DFT results

| Formula | System | Theory | Remark | Result |
|---|---|---|---|---|
| reaction Ta(N(CH3)2)4(NH3)* → Ta(N(CH3)2)4(NH2)* + H* on N-terminated ε-TaN(10-11) | - | r2SCAN+rVV10//rev-vdW-DF2 | the same calculation in rev-vdW-DF2 missed its lab check | activation barrier from the adsorbed reactant 0.48 eV |
| the reaction Si2Cl6* → 2 SiCl3* on Si-terminated CoSi2(111) precovered with 3.4 acac per nm² | 1.49 nm² cell, acac: acetylacetonate | r2SCAN+rVV10//rev-vdW-DF2 | the same calculation in rev-vdW-DF2 missed its lab check on clean surfaces' barriers; the surface itself rearranges; the layer rearranges into a lower form than its reference; the layer has a lower arrangement that the search missed; counts from the reactant's rearranged layer; the top may be too high, as its layer is in a higher form than the reactant's; the barrier may be too low, as DFT didn't follow the whole path | activation barrier from the adsorbed reactant 2.64 eV |
| CCOH(a) → CCO(a) + H(a) on the Ir(100) facet | - | optB88-vdW//rev-vdW-DF2 | the same calculation in rev-vdW-DF2 missed its lab check | activation barrier from the adsorbed reactant 1.17 eV |
| reaction Cu(P(CH3)3)* → Cu* + P(CH3)3* on Al/Cu-terminated θ-CuAl2(101) | - | rev-vdW-DF2 | this method missed its lab check | activation barrier from the adsorbed reactant 0.69 eV |
| reaction MoO2(acac)2* → MoO2(CH3C(O)CC(CH3)O)(acac)* + H* on Mo(110) precovered with 1.1 acac per nm² | 1.75 nm² cell, acac: acetylacetonate | rev-vdW-DF2 | this method missed its lab check on clean surfaces' barriers; the program warned about an electronic state; the barrier may be far too high, as the path may not begin at the reactant's lowest pose; the search may have missed a lower arrangement of the layer | activation barrier from the adsorbed reactant 0.88 eV |
| Si3H8* → SiH3SiH2* + SiH3* step on Si-terminated Mo3Si(110) already holding 3.0 CO* per nm² | 1.35 nm² cell | optB88-vdW//rev-vdW-DF2 | the same calculation in rev-vdW-DF2 missed its lab check on clean surfaces' barriers; it may split as it lands | activation barrier from the adsorbed reactant 0.44 eV |
| ZrF3* → ZrF2* + F* over the clean Al-terminated D023-ZrAl3(110) surface | - | r2SCAN+rVV10//rev-vdW-DF2 | the same calculation in rev-vdW-DF2 missed its lab check | activation barrier from the adsorbed reactant 0.81 eV |
| AlClF* → AlF* + Cl* on the Al-terminated Ni2Al3(10-11) surface | - | rev-vdW-DF2 | this method missed its lab check | activation barrier from the adsorbed reactant 0.25 eV |
| WOF4* → WF4* + O* over Si-terminated tetragonal WSi2(112) in the presence of 4.8 CH3 per nm² | 1.24 nm² cell | optB88-vdW//rev-vdW-DF2 | the same calculation in rev-vdW-DF2 missed its lab check on clean surfaces' barriers; the surface itself rearranges; the layer rearranges into a higher form than its reference, and a lower one may exist; a lower path may have been missed; DFT didn't follow the whole path | activation barrier from the adsorbed reactant 1.34 eV; energy of the transition state relative to the gas-phase reactant 0.84 eV |
| the reaction CH3OH* → CH2OH* + H* on Ru(0001) precovered with 5.9 Cl per nm² | 1.02 nm² cell | rev-vdW-DF2 | this method missed its lab check on clean surfaces' barriers | activation barrier from the adsorbed reactant 0.89 eV; reverse activation barrier from the separately adsorbed products 0.66 eV; energy of the transition state less that on the clean surface, both relative to the gas 0.09 eV |
| reaction RhO(EtCp)* → Rh(EtCp)* + O* on Rh(100) | - | rev-vdW-DF2 | this method missed its lab check; a bond is so stretched that an adsorbate may be little more than its pieces | activation barrier from the adsorbed reactant 0.37 eV |
| reaction NiCp(NO)* → Ni(cyclo[CCHCHCHCH])(NO)* + H* on Ni-terminated δ-Ni2Si(100) (axes b < a < c) precovered with 7.6 H per nm² | 1.05 nm² cell | rev-vdW-DF2 | this method missed its lab check on clean surfaces' barriers; the layer rearranges into a higher form than its reference, and a lower one may exist; the barrier may be too high, as the path starts above the reactants' lowest state | activation barrier from the adsorbed reactant 1.73 eV |
| reaction Ni(dmap)2* → Ni(CH3N(CH3)CHCH(CH3)O)(dmap)* + H* on Ni/Si-terminated NiSi(111) precovered with 2.6 H per nm² | 1.54 nm² cell, dmap: 1-dimethylamino-2-propoxide | r2SCAN+rVV10//rev-vdW-DF2 | the same calculation in rev-vdW-DF2 missed its lab check on clean surfaces' barriers; further bonds break past the saddle | activation barrier from the adsorbed reactant 2.21 eV; energy of the transition state relative to the gas-phase reactant -2.07 eV |
| reaction Ru(CO)4* → Ru(CO)3* + CO* on Ru/Si-terminated CsCl-type RuSi(110) precovered with 4.1 I per nm² | 0.97 nm² cell | RPBE//rev-vdW-DF2 | the saddle has no imaginary mode on a rigid slab; the saddle is mainly another motion than the bond's breaking | activation barrier from the adsorbed reactant 0.24 eV; energy of the transition state relative to the gas-phase reactant 0.16 eV |
| decomposition of adsorbed AlH(CH3) to adsorbed AlH and adsorbed CH3 on Al/Ru-terminated RuAl(110) | - | RPBE//rev-vdW-DF2 | - | activation barrier from the adsorbed reactant 1.87 eV |
| the reaction Ti(CH3)Cl3* → Ti(CH3)Cl2* + Cl* on Si/Ti-terminated C54-TiSi2(131) (axes a < b < c) | - | optB88-vdW//rev-vdW-DF2 | the same calculation in rev-vdW-DF2 missed its lab check; the barrier may be too low, as DFT didn't follow the whole path; it probably has a faster way to split | activation barrier from the adsorbed reactant 0.17 eV; energy of the transition state relative to the gas-phase reactant -2.96 eV |
| SiH3Cl(ads) → SiH3(ads) + Cl(ads) on Si-terminated TaSi2(10-12) at an Cl precoverage of 9.2 nm⁻² | 1.53 nm² cell | rev-vdW-DF2 | this method missed its lab check on clean surfaces' barriers; the surface itself rearranges; the layer rearranges into a lower form than its reference; the layer has a lower arrangement that the search missed; the barrier may be too high, as the path starts above the reactants' lowest state; counts from the reactant's rearranged layer; the top may be too high, as its layer is in a higher form than the reactant's; may include a further rebuilding of the surface; the layer is metastable | activation barrier from the adsorbed reactant 2.85 eV |
| bond cleavage in adsorbed SiFI2 yielding SiFI* + I* on the Mo/Si termination of tetragonal MoSi2(110) | - | optB88-vdW//rev-vdW-DF2 | the same calculation in rev-vdW-DF2 missed its lab check; the top lies below the separated reactants or products | activation barrier from the adsorbed reactant 0.13 eV |
| the reaction SiN(CH3)2* → N(CH3)2* + Si* on Sc/Si-terminated ScSi(010) (axes c < a < b) | - | optB88-vdW//rev-vdW-DF2 | the same calculation in rev-vdW-DF2 missed its lab check | activation barrier from the adsorbed reactant 0.33 eV |
| decomposition of adsorbed SiFN(CH3)2 to adsorbed N(CH3)2 and adsorbed SiF on Si/Ti-terminated Ti5Si3(0001) | - | r2SCAN+rVV10//rev-vdW-DF2 | the same calculation in rev-vdW-DF2 missed its lab check; run without spin, with rev-vdW-DF2's change with spin added; the program warned about an electronic state | activation barrier from the adsorbed reactant 1.55 eV |
| decomposition of adsorbed Ti(C6H6)2(NH3) to adsorbed Ti(C6H6)(NH3) and adsorbed C6H6 on N/Ti-terminated TiN(100) | - | optB88-vdW//rev-vdW-DF2 | the same calculation in rev-vdW-DF2 missed its lab check; the path may rise further; only an estimate, as no saddle converged | activation barrier from the adsorbed reactant 0.83 eV |
| reaction Nb(Cp)* → Nb(cyclo[CCHCHCHCH])* + H* on Si-terminated NbSi2(10-12) precovered with 15.6 Si per nm² | 1.53 nm² cell | r2SCAN+rVV10//rev-vdW-DF2 | the same calculation in rev-vdW-DF2 missed its lab check on clean surfaces' barriers; the surface itself rearranges; the layer rearranges into a lower form than its reference; an adsorbed state may be short-lived; the layer has a lower arrangement that the search missed; the saddle has no imaginary mode on a rigid slab; counts from the reactant's rearranged layer; the layer is metastable; the barrier may be too low, as DFT didn't follow the whole path; the saddle is mainly another motion than the bond's breaking | activation barrier from the adsorbed reactant 1.72 eV |
| the reaction CHCHC* → CHC* + CH* on Al/Cu-terminated η2-CuAl(001) (axes b < c < a) | - | RPBE//rev-vdW-DF2 | the surface itself rearranges; a much lower path may exist | activation barrier from the adsorbed reactant 1.70 eV |
| bond-breaking step that turns adsorbed Hf(NH)I3 into adsorbed Hf(NH)I2 plus iodine adatom on Hf/N-terminated HfN(100) | - | RPBE//rev-vdW-DF2 | - | activation barrier from the adsorbed reactant 0.57 eV |
| Al(acac)I2* → Al(acac)I* + I* on the Al/Ir-terminated IrAl(110) surface | acac: acetylacetonate | optB88-vdW//rev-vdW-DF2 | the same calculation in rev-vdW-DF2 missed its lab check | activation barrier from the adsorbed reactant 0.12 eV; energy of the transition state relative to the gas-phase reactant -2.19 eV |
| CHCHN* → C2H2* + N* on the Al-terminated NiAl(100) surface | - | optB88-vdW//rev-vdW-DF2 | the same calculation in rev-vdW-DF2 missed its lab check; a much lower path may exist | activation barrier from the adsorbed reactant 1.69 eV |
| dissociation of Al(acac)(CH3)2* into Al(CH3)2* and acac* (acac = acetylacetonate) at Co(0001) | acac: acetylacetonate | r2SCAN+rVV10//rev-vdW-DF2 | the same calculation in rev-vdW-DF2 missed its lab check; its magnetic state may differ from rev-vdW-DF2's; a lower path, on which other bonds change too, may exist; only an estimate, as no saddle converged; further bonds break past the saddle | activation barrier from the adsorbed reactant 1.36 eV; energy of the transition state relative to the gas-phase reactant -0.15 eV |
| CH2(ads) → CH(ads) + H(ads) on RhSi(011) (MnP structure, b < a < c), Si termination, Si precoverage 12.6 nm⁻² | 1.58 nm² cell | RPBE//rev-vdW-DF2 | the search may have missed a lower arrangement of the layer | activation barrier from the adsorbed reactant 1.60 eV; reverse activation barrier from the separately adsorbed products 1.92 eV; energy of the transition state less that on the clean surface, both relative to the gas -0.58 eV |
| the reaction SiH3N(CH3)2* → SiH2N(CH3)2* + H* on Si-terminated PtSi(011) (axes b < a < c) precovered with 3.8 PF3 per nm² | 1.58 nm² cell | RPBE//rev-vdW-DF2 | the layer rearranges into a lower form than its reference; counts from the reactant's rearranged layer; the reactant is unbound in this method, so this means little | activation barrier from the adsorbed reactant 0.91 eV |
| the reaction SiH2I2* → SiHI2* + H* on Si-terminated Mo5Si3(110) | - | RPBE//rev-vdW-DF2 | it probably has a faster way to split; further bonds break past the saddle | activation barrier from the adsorbed reactant 0.88 eV; energy of the transition state relative to the gas-phase reactant 0.35 eV |